DFT results

crystal	system	method	remark	result
wz-Al0.75Sc0.25N with O impurities on 6.25% of anion lattice sites, compensated by vacancies on 2.08% of cation lattice sites	(0001) film, +3% biaxial strain, one Al35Sc12N45O3 SQS, single-domain	PBEsol	not checked against measurements	elastic stiffness C11 271 GPa; elastic stiffness C12 118 GPa; elastic stiffness C13 116 GPa; elastic stiffness C33 148 GPa; elastic stiffness C44 111 GPa
wurtzite-structure GaN with 16.7% of its cation sites occupied by La	(0001) film, -2% biaxial strain, one Ga40La8N48 SQS, single-domain	r2SCAN	not checked against measurements	elastic stiffness C11 279 GPa; elastic stiffness C12 146 GPa; elastic stiffness C13 110 GPa; elastic stiffness C33 306 GPa; elastic stiffness C44 62 GPa
wurtzite GaN with Mg on 25% of the cation sites and Hf on 25% of the cation sites	stress-free, one quasi-random Ga24Mg12Hf12N48 cell, single domain	HSE06	not checked against measurements	elastic stiffness C11 261 GPa; elastic stiffness C12 126 GPa; elastic stiffness C13 113 GPa; elastic stiffness C33 174 GPa; elastic stiffness C44 80 GPa
polar orthorhombic (Pca21) ZrO2 with Y on 6.25% of the cation sites and compensating vacancies on 1.56% of the O sites	(111) film at -2% biaxial strain, one quasi-random Zr30Y2O63 cell, single domain, axis 1 the long one and 3 along the polarization as counted from fluorite	PBEsol	not checked against measurements	elastic stiffness C11 383 GPa; elastic stiffness C22 375 GPa; elastic stiffness C33 366 GPa; elastic stiffness C23 133 GPa; elastic stiffness C13 137 GPa; elastic stiffness C12 171 GPa
wurtzite-structure AlN with 33.3% of its cation sites occupied by Y	(0001) film, -2% biaxial strain, one Al32Y16N48 SQS, single-domain	r2SCAN	not checked against measurements	elastic stiffness C11 262 GPa; elastic stiffness C12 137 GPa; elastic stiffness C13 128 GPa; elastic stiffness C33 257 GPa; elastic stiffness C44 60 GPa
Mg/Mo co-substituted wurtzite AlN with cation-site fractions of 6.25% Mg and 2.08% Mo	single-domain, fully relaxed Al44Mg3MoN48 supercell, one special quasi-random structure	r²SCAN+rVV10	not checked against measurements	elastic stiffness C11 382 GPa; elastic stiffness C12 138 GPa; elastic stiffness C13 108 GPa; elastic stiffness C33 337 GPa; elastic stiffness C44 115 GPa
Ca/Si co-substituted wurtzite Al0.67Sc0.33N with cation-site fractions of 8.33% Ca and 8.33% Si	single-domain, fully relaxed Al24Sc16Si4Ca4N48 supercell, one special quasi-random structure	r²SCAN+rVV10	not checked against measurements	elastic stiffness C11 274 GPa; elastic stiffness C12 143 GPa; elastic stiffness C13 126 GPa; elastic stiffness C33 192 GPa; elastic stiffness C44 91 GPa
Sr/Sn co-substituted wurtzite GaN with cation-site fractions of 4.17% Sr and 4.17% Sn	single-domain, fully relaxed Ga44Sr2Sn2N48 supercell, one special quasi-random structure	PBEsol	not checked against measurements	elastic stiffness C11 309 GPa; elastic stiffness C12 122 GPa; elastic stiffness C13 95 GPa; elastic stiffness C33 335 GPa; elastic stiffness C44 81 GPa
Zn/Sn co-substituted wurtzite GaN with cation-site fractions of 16.7% Zn and 16.7% Sn	single-domain, fully relaxed Ga32Zn8Sn8N48 supercell, one special quasi-random structure	r²SCAN+rVV10	not checked against measurements	elastic stiffness C11 315 GPa; elastic stiffness C12 129 GPa; elastic stiffness C13 97 GPa; elastic stiffness C33 342 GPa; elastic stiffness C44 81 GPa
wurtzite-structure AlN with 8.33% of its cation sites occupied by La	(0001) film, +2% biaxial strain, one Al44La4N48 SQS, single-domain	LDA	not checked against measurements	elastic stiffness C11 301 GPa; elastic stiffness C12 115 GPa; elastic stiffness C13 110 GPa; elastic stiffness C33 278 GPa; elastic stiffness C44 100 GPa
polar Pca2₁ HfO2 containing Mg on 3.12% of cation sites together with compensating O-site vacancies on 1.56% of O sites	film orientation (001), biaxial strain 0%, alloy model: one Hf31MgO63 SQS, domain state: single, tensor axes: 1 = long axis, 3 = P direction from the fluorite reference	PBEsol	not checked against measurements	elastic stiffness C11 374 GPa; elastic stiffness C22 385 GPa; elastic stiffness C33 385 GPa; elastic stiffness C23 128 GPa; elastic stiffness C13 115 GPa; elastic stiffness C12 146 GPa
polar Pca2₁ ZrO2 containing La on 6.25% of cation sites together with compensating O-site vacancies on 1.56% of O sites	film orientation (111), biaxial strain +2%, alloy model: one Zr30La2O63 SQS, domain state: single, tensor axes: 1 = long axis, 3 = P direction from the fluorite reference	r2SCAN	not checked against measurements	elastic stiffness C11 222 GPa; elastic stiffness C22 326 GPa; elastic stiffness C33 337 GPa; elastic stiffness C23 101 GPa; elastic stiffness C13 57 GPa; elastic stiffness C12 71 GPa
polar Pca2₁ HfO2 containing Be on 3.12% of cation sites together with compensating O-site vacancies on 1.56% of O sites	film orientation (111), biaxial strain +2%, alloy model: one Hf31BeO63 SQS, domain state: single, tensor axes: 1 = long axis, 3 = P direction from the fluorite reference	r²SCAN+rVV10	not checked against measurements	elastic stiffness C11 297 GPa; elastic stiffness C22 374 GPa; elastic stiffness C33 370 GPa; elastic stiffness C23 110 GPa; elastic stiffness C13 79 GPa; elastic stiffness C12 106 GPa
wurtzite-structure Al0.67Sc0.33N with 2.08% of its cation sites occupied by Lu	single-domain, fully relaxed Al31Sc16LuN48 supercell, one special quasi-random structure	LDA	not checked against measurements	elastic stiffness C11 306 GPa; elastic stiffness C12 158 GPa; elastic stiffness C13 142 GPa; elastic stiffness C33 181 GPa; elastic stiffness C44 102 GPa
Ca/Hf co-substituted wurtzite GaN with cation-site fractions of 16.7% Ca and 16.7% Hf	single-domain, fully relaxed Ga32Ca8Hf8N48 supercell, one special quasi-random structure	PBEsol	not checked against measurements	elastic stiffness C11 236 GPa; elastic stiffness C12 120 GPa; elastic stiffness C13 108 GPa; elastic stiffness C33 210 GPa; elastic stiffness C44 63 GPa
wurtzite-structure AlN with 50% of its cation sites occupied by Y	single-domain, fully relaxed Al24Y24N48 supercell, one special quasi-random structure	r²SCAN+rVV10	not checked against measurements	elastic stiffness C11 207 GPa; elastic stiffness C12 129 GPa; elastic stiffness C13 115 GPa; elastic stiffness C33 174 GPa; elastic stiffness C44 76 GPa
Zn/Hf co-substituted wurtzite AlN with cation-site fractions of 25% Zn and 25% Hf	single-domain, fully relaxed Al24Zn12Hf12N48 supercell, one special quasi-random structure	r²SCAN+rVV10	not checked against measurements	elastic stiffness C11 284 GPa; elastic stiffness C12 143 GPa; elastic stiffness C13 128 GPa; elastic stiffness C33 199 GPa; elastic stiffness C44 87 GPa
wurtzite-structure Ga0.75Sc0.25N with 2.08% of its cation sites occupied by Gd	single-domain, fully relaxed Ga35Sc12GdN48 supercell, one special quasi-random structure	LDA	not checked against measurements	elastic stiffness C11 295 GPa; elastic stiffness C12 145 GPa; elastic stiffness C13 125 GPa; elastic stiffness C33 258 GPa; elastic stiffness C44 76 GPa
orthorhombic Pca2_1 ZrO2 with La and Ti on 12.5% and 6.25% of the cation sites and compensating V_O on 3.12% of the O sites	zero stress, single Zr26La4Ti2O62 SQS, single domain, axis 1 ∥ long axis, axis 3 ∥ P (fluorite reference)	HSE06	not checked against measurements; the polar phase is strongly distorted	elastic stiffness C11 284 GPa; elastic stiffness C22 364 GPa; elastic stiffness C33 335 GPa; elastic stiffness C23 125 GPa; elastic stiffness C13 80 GPa; elastic stiffness C12 125 GPa
Mg/Ti co-substituted wurtzite GaN with cation-site fractions of 8.33% Mg and 8.33% Ti	(0001) film, +2% biaxial strain, one Ga40Mg4Ti4N48 SQS, single-domain	PBEsol	not checked against measurements	elastic stiffness C11 284 GPa; elastic stiffness C12 103 GPa; elastic stiffness C13 92 GPa; elastic stiffness C33 282 GPa; elastic stiffness C44 86 GPa
orthorhombic Pca2_1 HfO2 with La and Al on 3.12% and 3.12% of the cation sites and compensating V_O on 1.56% of the O sites	zero stress, single Hf30LaAlO63 SQS, single domain, axis 1 ∥ long axis, axis 3 ∥ P (fluorite reference)	r²SCAN+rVV10	not checked against measurements	elastic stiffness C11 377 GPa; elastic stiffness C22 368 GPa; elastic stiffness C33 362 GPa; elastic stiffness C23 114 GPa; elastic stiffness C13 104 GPa; elastic stiffness C12 141 GPa
polar orthorhombic (Pca21) Hf0.5Zr0.5O2 with Ba on 3.12% of the cation sites and compensating vacancies on 1.56% of the O sites	(001) film at -2% biaxial strain, one quasi-random Zr16Hf15BaO63 cell, single domain, axis 1 the long one and 3 along the polarization as counted from fluorite	r²SCAN+rVV10	not checked against measurements	elastic stiffness C11 436 GPa; elastic stiffness C22 369 GPa; elastic stiffness C33 391 GPa; elastic stiffness C23 136 GPa; elastic stiffness C13 134 GPa; elastic stiffness C12 186 GPa
polar Pca2₁ phase of ZrO2 with 3.12 cat.% Lu and 3.12 cat.% Ta	zero stress, single Zr30LuTaO64 SQS, single domain, axis 1 ∥ long axis, axis 3 ∥ P (fluorite reference)	LDA	not checked against measurements	elastic stiffness C11 400 GPa; elastic stiffness C22 392 GPa; elastic stiffness C33 371 GPa; elastic stiffness C23 133 GPa; elastic stiffness C13 128 GPa; elastic stiffness C12 165 GPa
wurtzite Zn0.67Mg0.33O with Ga on 12.5% of the cation sites and compensating vacancies on 6.25% of the cation sites	stress-free, one quasi-random Zn23Mg16Ga6O48 cell, single domain	LDA	not checked against measurements	elastic stiffness C11 190 GPa; elastic stiffness C12 111 GPa; elastic stiffness C13 99 GPa; elastic stiffness C33 141 GPa; elastic stiffness C44 40 GPa